{"formula": "chalcopyrite MgSb2Sn", "case": "V_{Sn} defect", "xc": "r2SCAN+rVV10 with HSE06 band edges", "remark": "further charges may be stable", "transition level above valence band (0/-2) [eV]": 0.94, "transition level below conduction band (0/-2) [eV]": 0.09}